First-principles data

crystal, symmetry, case, theory, remark, result
barium zirconium chromium oxide Ba3ZrCr2O9, P-3m1, "V_{Ba}[0] (site 2 of 2), 30-atom host supercell", r2SCAN, -, average DOS within approximately ±0.4 eV of the Fermi level 0.354 states/eV per atom; spin polarization near the Fermi level 99.35 %; net spin magnetic moment per cell 6 Bohr magnetons; maximum local spin moment 1.995 Bohr magnetons
TaV2 Laves phase, Fd-3m, "Pb_{Ta}, 1 of 8 replaced", PBEsol, -, average DOS within approximately ±0.4 eV of the Fermi level 1.071 states/eV per atom
strontium rhodium arsenide SrRh2As2, I4/mmm, "Sb_{As}, 1 of 10 replaced", HSE06, -, average DOS within approximately ±0.4 eV of the Fermi level 0.424 states/eV per atom
Cu3AsS2Se2, C2, "Sn substituting for As, 1 in 4", r2SCAN, -, average DOS within approximately ±0.4 eV of the Fermi level 0.344 states/eV per atom
CaYAuAg intermetallic, F-43m, -, BLYP, -, average DOS within approximately ±0.4 eV of the Fermi level 0.680 states/eV per atom
Mg2AuAg intermetallic, P4/mmm, "Mg_{Au}[0], 32-atom host supercell", PBEsol, -, average DOS within approximately ±0.4 eV of the Fermi level 0.290 states/eV per atom
barium cobalt sulfide BaCo2S3, Cmcm, -, PBEsol, doubtful: it relaxed to a cell whose proportions differ from the given one's by over 8%, average DOS within approximately ±0.4 eV of the Fermi level 0.760 states/eV per atom; spin polarization near the Fermi level 3.62 %; maximum local spin moment 0.793 Bohr magnetons
magnesium yttrium scandium selenide MgY3Sc3Se8, R-3m, "V_{Se}[0] (6-fold site), 30-atom host supercell", r2SCAN, -, average DOS within approximately ±0.4 eV of the Fermi level 0.329 states/eV per atom
copper zinc gallium telluride Cu2ZnGaTe4, I-42m, "Cu_{Zn}[0], 32-atom host supercell", PBEsol, -, average DOS within approximately ±0.4 eV of the Fermi level 0.450 states/eV per atom
zirconium titanium nickel silicide Zr3Ti4NiSi8, Pm, -, PBEsol, "doubtful: the average over energy may be far from the value at the Fermi level itself, and can even change the other way", average DOS within approximately ±0.4 eV of the Fermi level 0.480 states/eV per atom
MAX-phase Ti2GaN, -, "Sn_{Ti}, 1 of 16 replaced", rev-vdW-DF2, -, average DOS within approximately ±0.4 eV of the Fermi level 0.454 states/eV per atom
hafnium niobium tungsten nitride HfNb2WN2, P4mm, "S_{N} (next to 4 Hf, 1 Nb and 1 W), 1 of 8 replaced", r2SCAN, -, average DOS within approximately ±0.4 eV of the Fermi level 0.628 states/eV per atom
strontium manganese bismuth oxide Sr2MnBiO6, C2/m, -, TASK, -, average DOS within approximately ±0.4 eV of the Fermi level 0.117 states/eV per atom; spin polarization near the Fermi level -13.62 %; maximum local spin moment 3.369 Bohr magnetons
NbIr3, Pm-3m, "Ag substituting for Nb, 25% Ag", BEEF-vdW, -, average DOS within approximately ±0.4 eV of the Fermi level 0.763 states/eV per atom
Ba2Pt3Zn6 intermetallic, P31m, "H_{i}[0], 33-atom host supercell", BEEF-vdW, -, average DOS within approximately ±0.4 eV of the Fermi level 0.367 states/eV per atom
BaMg6Zn4 intermetallic, P-6m2, "Sn_{Zn} (8-fold site), 1 of 12 replaced", PBEsol, -, average DOS within approximately ±0.4 eV of the Fermi level 0.384 states/eV per atom
tantalum niobium germanide TaNb2Ge2, P4/mbm, "In_{Ge}, 1 of 12 replaced", vdW-DF3-opt2, -, average DOS within approximately ±0.4 eV of the Fermi level 0.543 states/eV per atom
ZrNbMo intermetallic, Imma, "W_{Mo}, x_W = 12.5%", r2SCAN, -, average DOS within approximately ±0.4 eV of the Fermi level 1.060 states/eV per atom
vanadium manganese cobalt silicide V2Mn3CoSi2, R3m, -, optB88-vdW, -, average DOS within approximately ±0.4 eV of the Fermi level 0.509 states/eV per atom
Mg4La2PtCu intermetallic, Amm2, -, TM, -, average DOS within approximately ±0.4 eV of the Fermi level 0.604 states/eV per atom
tantalum vanadium nitride Ta3V2N5, P-6m2, "C_{N} (site 1 of 3), 1 of 20 replaced", SG4, -, average DOS within approximately ±0.4 eV of the Fermi level 0.255 states/eV per atom
Ru2Al3, I4/mmm, "Ag substituting for Al (next to 6 Al and 8 Ru), 1 in 15", v2-sregTM, -, average DOS within approximately ±0.4 eV of the Fermi level 0.342 states/eV per atom
Ti2Nb4CN5, P1, "V_{Nb}[0] (site 1 of 4), 36-atom host supercell", BEEF-vdW, -, average DOS within approximately ±0.4 eV of the Fermi level 0.389 states/eV per atom
SrLa2Ni9 intermetallic, R-3m, "Sr_{La}[0], 36-atom host supercell", HISS, -, average DOS within approximately ±0.4 eV of the Fermi level 0.276 states/eV per atom; spin polarization near the Fermi level 20.18 %; maximum local spin moment 0.708 Bohr magnetons
Au2In2SnBi intermetallic, R3m, -, TASK, -, average DOS within approximately ±0.4 eV of the Fermi level 0.334 states/eV per atom
PbAgBi intermetallic, Cmc21, -, HSE06, -, average DOS within approximately ±0.4 eV of the Fermi level 0.262 states/eV per atom
Cu3SbSe4, Pmn21, "Bi_{Se} (site 1 of 3), 1 of 16 replaced", MS-B86bl, -, average DOS within approximately ±0.4 eV of the Fermi level 0.420 states/eV per atom
L12 TaCo3, -, -, r2SCAN+SOC, -, average DOS within approximately ±0.4 eV of the Fermi level 0.801 states/eV per atom
Ru7Co5, P3m1, -, WC, not the ground state, average DOS within approximately ±0.4 eV of the Fermi level 1.101 states/eV per atom; spin polarization near the Fermi level -10.83 %; maximum local spin moment 1.479 Bohr magnetons
titanium molybdenum aluminum carbide TiMoAlC, P63mc, "V_{Mo}[0], 32-atom host supercell", LDA, -, average DOS within approximately ±0.4 eV of the Fermi level 0.458 states/eV per atom
nickel indium selenide Ni3In2Se2, R-3m, "Fe_{Ni}, 1 of 12 replaced", PBEsol, -, average DOS within approximately ±0.4 eV of the Fermi level 0.534 states/eV per atom; spin polarization near the Fermi level -7.91 %; net spin magnetic moment per cell 1.925 Bohr magnetons; maximum local spin moment 1.697 Bohr magnetons
In3Ga3N4As2, Cm, "V_{In}[0] (next to 3 N), 36-atom host supercell", LDA, -, average DOS within approximately ±0.4 eV of the Fermi level 0.116 states/eV per atom